crystal, space group, system, functional, remark, result
L10 FeNi, -, +2.4% shear deformation between [001] and [100], PBEsol, without LO-TO splitting, maximum zone-center phonon frequency (no LO-TO splitting) 301 cm⁻¹
GeSi₃, "Cmme, #67", -, r2SCAN+rVV10, doubtful: it includes the strain energy of another functional's geometry, heat of formation 0.13 eV per atom
Cd₄HgSeTe₄, "I4̄, #82", under uniaxial strain of +1.2% in the [110] direction, r2SCAN0+SOC, -, computed minimum vertical band gap 1.765 eV; E_strained − E_unstrained 0.532 meV atom⁻¹; σ_uniaxial (tensile > 0) 0.432 GPa
Hf₂MoPd, "Fm3̄m, #225", -, r2SCAN, -, a 6.575 angstrom; crystal density 13.07 g cm⁻³; nearest-neighbor distance averaged over all atoms 2.847 angstrom